crystal, space group, system, theory, chlorine adsorption energy in the random phase approximation [eV]
La2Al17, R-3m, "(10-11) surface, sites: 1", "RPA, on RPBE's structures", -1.74
ZrMoN, "P4/nmm, No. 129", "(0 0 1) surface plane, sites: 1", "RPA, on RPBE's structures", -1.35